Relaxed structures from a DFT study of acetylacetone (enol) adsorbed on bare IrO2(110)

They can include metastable forms and reference structures, such as a clean host or a free molecule. Learned potentials proposed many of the starting structures, and made any amorphous part.

A slab (C5H8Ir36O74), relaxed in rev-vdW-DF2 with the first 36 atoms held:
123
Lattice="11.4679 0 0 -4.4021 10.5894 0 0 0 30.192" pbc="T T F"
O 0 0 5.032
O 8.823 1.765 5.032
O 6.178 3.529 5.032
O 3.533 5.295 5.032
O 0.888 7.06 5.032
O -1.757 8.824 5.032
O 2.413 0.752 6.25
Ir 4.411 0.883 6.25
Ir 10.146 0.883 6.25
O 6.41 1.012 6.25
O -0.232 2.517 6.25
Ir 1.766 2.648 6.25
Ir 7.501 2.648 6.25
O 3.765 2.778 6.25
O 8.592 4.282 6.25
Ir -0.879 4.412 6.25
Ir 4.855 4.412 6.25
O 1.12 4.542 6.25
O 5.946 6.046 6.25
Ir 2.21 6.177 6.25
Ir 7.944 6.177 6.25
O -1.526 6.307 6.25
O 3.301 7.812 6.25
Ir -0.435 7.941 6.25
Ir 5.3 7.941 6.25
O 7.297 8.072 6.25
O 0.656 9.577 6.25
Ir -3.08 9.707 6.25
Ir 2.655 9.707 6.25
O 4.653 9.837 6.25
O 0 0 7.467
O 8.823 1.765 7.467
O 6.178 3.529 7.467
O 3.533 5.295 7.467
O 0.888 7.06 7.467
O -1.757 8.824 7.467
O 4.256 0.648 8.189
O 1.632 2.444 8.193
O -1.031 4.192 8.193
O 7.801 5.958 8.199
O 5.156 7.726 8.198
O 2.495 9.467 8.191
O 6.773 1.558 9.327
O 4.128 3.323 9.333
O 1.476 5.087 9.338
O -1.163 6.844 9.345
O 7.661 8.611 9.341
O 5.015 10.381 9.332
Ir 3.038 1.685 9.408
Ir 8.771 1.685 9.425
Ir 0.387 3.454 9.405
Ir 6.124 3.451 9.423
Ir 3.475 5.217 9.429
Ir 9.219 5.213 9.417
Ir 0.836 6.979 9.442
Ir 6.572 6.978 9.414
Ir -1.808 8.742 9.427
Ir 3.92 8.749 9.411
Ir 1.279 10.512 9.409
Ir 7.013 10.508 9.43
O 1.945 0.049 9.519
O -0.698 1.812 9.499
O 8.122 3.576 9.487
O 5.473 5.345 9.503
O 2.83 7.112 9.524
O 0.189 8.874 9.53
O 4.46 0.96 10.629
O 1.807 2.713 10.629
O -0.888 4.361 10.626
O 7.915 6.142 10.632
O 5.326 7.994 10.639
O 2.701 9.785 10.63
O 8.716 1.591 11.393
O 6.062 3.351 11.388
O 3.419 5.118 11.401
O 0.791 6.898 11.424
O -1.872 8.673 11.391
O 6.954 10.436 11.398
O 8.471 4.096 12.535
O 2.295 0.594 12.64
Ir 4.29 0.708 12.562
Ir 10.028 0.707 12.64
Ir 1.634 2.479 12.565
Ir 7.381 2.458 12.619
Ir 4.742 4.221 12.63
O 5.839 5.86 12.599
Ir 2.132 5.978 12.645
Ir 7.844 5.993 12.635
O -1.633 6.153 12.622
Ir -0.575 7.808 12.617
Ir 5.199 7.756 12.568
Ir -3.203 9.544 12.634
Ir 2.54 9.521 12.562
O 6.29 0.829 12.691
O -0.349 2.349 12.667
O 3.635 2.6 12.7
Ir -1.01 4.251 12.661
O 3.201 7.637 12.654
O 7.198 7.894 12.677
O 0.543 9.42 12.652
O 4.54 9.654 12.689
O 0.998 4.37 12.751
O 8.69 1.58 13.809
O 6.069 3.35 13.806
O 3.456 5.123 13.825
O -1.862 8.692 13.805
O 6.953 10.42 13.815
O 0.834 6.999 13.905
H 0.435 6.532 14.668
H 5.624 7.843 14.694
C -1.366 4.216 14.776
H 7.328 4.739 14.832
C 7.949 5.65 14.812
H 9.508 3.296 14.893
C -2.095 5.424 15.114
H 5.269 6.108 15.159
H -0.408 4.165 15.312
C 5.836 7.006 15.427
C 7.33 6.824 15.458
O -1.424 6.394 15.659
H -2.145 7.182 15.86
O 8.025 7.696 16.022
H 5.493 7.425 16.383

A slab (C5H8Ir36O74), relaxed in vdW-DF2 with the first 36 atoms held:
123
Lattice="11.7722 0 0 -4.5189 10.8703 0 0 0 30.993" pbc="T T F"
O 0 0 5.166
O 9.057 1.812 5.166
O 6.342 3.623 5.166
O 3.626 5.435 5.166
O 0.911 7.247 5.166
O -1.804 9.058 5.166
O 2.477 0.772 6.416
Ir 4.528 0.906 6.416
Ir 10.415 0.906 6.416
O 6.58 1.039 6.416
O -0.238 2.584 6.416
Ir 1.813 2.718 6.416
Ir 7.7 2.718 6.416
O 3.865 2.851 6.416
O 8.82 4.396 6.416
Ir -0.902 4.529 6.416
Ir 4.984 4.529 6.416
O 1.15 4.662 6.416
O 6.104 6.207 6.416
Ir 2.269 6.341 6.416
Ir 8.155 6.341 6.416
O -1.566 6.474 6.416
O 3.389 8.019 6.416
Ir -0.446 8.152 6.416
Ir 5.44 8.152 6.416
O 7.491 8.287 6.416
O 0.674 9.831 6.416
Ir -3.161 9.964 6.416
Ir 2.725 9.964 6.416
O 4.776 10.098 6.416
O 0 0 7.665
O 9.057 1.812 7.665
O 6.342 3.623 7.665
O 3.626 5.435 7.665
O 0.911 7.247 7.665
O -1.804 9.058 7.665
O 4.397 0.708 8.413
O 1.702 2.552 8.417
O -1.034 4.344 8.418
O 8.038 6.156 8.424
O 5.321 7.97 8.419
O 2.59 9.762 8.414
O 6.966 1.618 9.6
O 4.25 3.43 9.606
O 1.528 5.243 9.613
O -1.18 7.047 9.619
O 7.879 8.86 9.611
O 5.162 10.677 9.603
Ir 3.131 1.751 9.665
Ir 9.018 1.751 9.68
O -0.702 1.884 9.74
Ir 0.408 3.571 9.665
Ir 6.301 3.564 9.68
O 8.352 3.695 9.732
Ir 3.582 5.377 9.683
Ir 9.478 5.376 9.682
O 5.635 5.51 9.745
Ir 0.873 7.187 9.699
Ir 6.765 7.184 9.671
Ir -1.842 8.996 9.682
Ir 4.041 9.001 9.666
Ir 1.328 10.812 9.667
Ir 7.213 10.809 9.686
O 2.012 0.074 9.757
O 2.922 7.323 9.764
O 0.21 9.133 9.768
O 4.577 0.984 10.923
O 1.849 2.781 10.924
O -0.902 4.494 10.919
O 8.13 6.325 10.934
O 5.486 8.221 10.924
O 2.774 10.039 10.924
O 8.973 1.674 11.701
O 6.25 3.485 11.699
O 3.541 5.296 11.71
O 0.841 7.128 11.736
O -1.898 8.945 11.702
O 7.165 10.752 11.711
Ir 4.432 0.775 12.912
Ir 1.708 2.592 12.915
O 8.727 4.251 12.891
Ir 5.36 8.012 12.904
Ir 2.635 9.823 12.913
O 2.385 0.655 13
Ir 10.323 0.772 12.993
O 6.486 0.9 13.047
O -0.328 2.457 13.027
Ir 7.607 2.571 12.968
Ir -1.006 4.41 13.014
Ir 4.901 4.383 12.986
O 6.019 6.071 12.991
Ir 2.225 6.182 12.992
Ir 8.082 6.199 13.002
O -1.646 6.364 12.97
O 3.319 7.886 13.006
Ir -0.565 8.066 12.965
O 0.582 9.718 13.008
Ir -3.264 9.841 12.994
O 4.688 9.956 13.048
O 3.763 2.717 13.055
O 1.059 4.532 13.106
O 7.406 8.151 13.068
O 8.953 1.675 14.183
O 6.264 3.489 14.182
O 3.575 5.305 14.198
O -1.887 8.959 14.182
O 7.169 10.751 14.192
O 0.898 7.244 14.287
H 0.518 6.777 15.052
C -1.363 4.386 15.198
H 9.825 3.475 15.315
H 7.664 4.903 15.281
C 8.253 5.818 15.278
C -2.09 5.597 15.537
H 5.736 7.84 15.474
H -0.399 4.335 15.703
H 5.6 6.085 15.779
C 7.605 6.955 16.002
O -1.374 6.577 16.056
C 6.091 7 16.098
H -2.01 7.36 16.263
O 8.276 7.864 16.524
H 5.807 7.253 17.121
